Computed values

Within r2SCAN meta-GGA, the (001) surface of LaPdIn2 (Cmcm) (ending in In over LaPd) is found to have an E_vac − E_F of 3.94 eV. TiNbSn (001) (Cmcm, #63) (terminated by TiNbSn over TiNbSn) was studied in r2SCAN meta-GGA, where its E_vac − E_F equals 4.26 eV. cubic Laves phase erbium dialuminide (100) (terminated by half a plane of Er over 2 Al) was studied in r2SCAN meta-GGA, where its E_vac − E_F equals 3.38 eV. CrFe3Al2 (021) (Cmmm, #65) (terminated by half a plane of Fe over Al and Fe) was studied in r2SCAN meta-GGA, where its E_vac − E_F equals 4.15 eV. YScAl4 (100) (F-43m, #216) (terminated by 2 Al over Y) was studied in r2SCAN meta-GGA, where its E_vac − E_F equals 4.15 eV. Within r2SCAN meta-GGA, Y5Pd2In4 (110) (Pbam, #55) (terminated by In over Y) is found to have an E_vac − E_F of 3.34 eV. MgAuGa (11-20) (P-62m, #189) (terminated by half a plane of Ga over 2 Mg) was studied in r2SCAN meta-GGA, where its E_vac − E_F equals 3.51 eV. ZrNi4As2 (110) (P42/mnm, #136) (terminated by 2 Ni over Ni2As) was studied in r2SCAN meta-GGA, where its E_vac − E_F equals 4.42 eV. YRh2B2C (001) (I4/mmm, #139) (terminated by YC over B) was studied in r2SCAN meta-GGA, where its E_vac − E_F equals 3.69 eV. SrMg4Ge2 (100) (P42/mnm, #136) (terminated by half a plane of Sr over Mg) was studied in r2SCAN meta-GGA, where its E_vac − E_F equals 3.18 eV. Within r2SCAN meta-GGA, the (001) surface of BaHf2F11 (Ibam) (ending in half a plane of F over 2 F and Hf2F3) (remark: The work function lies outside the usual range, so it may be wrong) is found to have an E_vac − E_F of 10.62 eV. ReFeP (210) (Pnma, #62) (terminated by P over Re) was studied in r2SCAN meta-GGA, where its E_vac − E_F equals 4.74 eV. Mg3Sn (0001) (P63/mmc, #194) (terminated by Mg3Sn over Mg3Sn) was studied in r2SCAN meta-GGA, where its E_vac − E_F equals 3.66 eV. The (100) surface of half-Heusler ScPtSb (F-43m) (ending in Pt over ScSb) was studied in r2SCAN meta-GGA, where its E_vac − E_F equals 3.89 eV. Within r2SCAN meta-GGA, the (001) surface of LaPd2Al2 (P4/nmm) (ending in La over Al) is found to have an E_vac − E_F of 2.18 eV. Ba5Si2N6 (021) (P212121, #19) (terminated by 2 Ba over Ba, N, N and 2 Ba) was studied in r2SCAN meta-GGA, where its E_vac − E_F equals 1.93 eV. Zr10Al6O (0001) (P-31m, #162) (terminated by 2 Zr over Zr3Al3) was studied in r2SCAN meta-GGA, where its E_vac − E_F equals 3.06 eV. The (110) surface of YFe4Al8 (I4/mmm) (ending in 2 Al over 2 Al and YFe2) was studied in r2SCAN meta-GGA, where its E_vac − E_F equals 4.50 eV. Within r2SCAN meta-GGA, MoZn7 (111) (Fm-3m, #225) (terminated by 4 Zn over MoZn3) is found to have an E_vac − E_F of 4.18 eV. 3R-calcium digermanide (10-14) (R-3m, #166) (terminated by Ge over Ca) was studied in r2SCAN meta-GGA, where its E_vac − E_F equals 3.35 eV. Within r2SCAN meta-GGA, IrGe (011) (Pnma, #62) (terminated by Ge over Ir) is found to have an E_vac − E_F of 4.74 eV. The (0001) surface of YAuSn (P63mc) (ending in Sn over Au) was studied in r2SCAN meta-GGA, where its E_vac − E_F equals 4.28 eV. Gd4MgRh (100) (F-43m, #216) (terminated by 2 Rh over 2 Gd) was studied in r2SCAN meta-GGA, where its E_vac − E_F equals 3.26 eV. The (10-11) surface of Nb2CP (P63/mmc) (ending in Nb over C) was studied in r2SCAN meta-GGA, where its E_vac − E_F equals 3.41 eV.